Simulation summary

Compound & Space group & Case & Theory & Remark & ⁹¹Zr nuclear quadrupole coupling constant (NQCC) [MHz] \\
\hline
monoclinic ZrO$_2$ & P2$_1$/c & nearest-neighbor Nb$_{\mathrm{Zr}}$–V$_{\mathrm{O}}$ pair, charge -1, spin 1, on the O site with 4 Zr at a mean 2.21 Å, about C1 symmetry, nucleus: Zr with 6 O at 2.08 to 2.20 Å, 3.31 Å from the atom with the most spin & r2SCAN on HSE06 geometries & not checked against measurements & -40.0 \\